Computed values

DFT (PBEsol) gives ordered Mg₀.₈Zn₀.₂S₀.₈Te₀.₂ [Imm2] an enthalpy of formation of -1.1 eV/atom.